According to r2SCAN on HSE06 geometries, Be on C's site next to N on C's site in C [Fd-3m] (charge +1, spin 1, about C3v symmetry, nucleus: C with 4 C at 1.51 to 1.55 Å, 1.51 Å from the atom with the most spin, mean of 6 alike) (remark: in a test radical the isotropic part was over 25% off the all-electron value) has a ¹³C Fermi contact term a of -0.46 MHz and a ¹³C anisotropic hyperfine parameter b (A∥ = a + 2b) of 1.91 MHz. At the PBEsol on HSE06 geometries level, a N–Ti defect pair (N_C–Ti_Si) in 4H-silicon carbide (4H polytype, charge 0, spin 1/2, on the hexagonal site of C and the quasi-cubic site of Si, about Cs symmetry, nucleus: C with 3 Si at 1.85 Å and 1 Ti at 2.13 Å, 2.13 Å from the atom with the most spin) shows a ¹³C Fermi contact term a of -11.9 MHz, a ¹³C anisotropic hyperfine parameter b (A∥ = a + 2b) of -0.81 MHz and a spin density integrated over the atom's Voronoi cell of 0.015 electrons.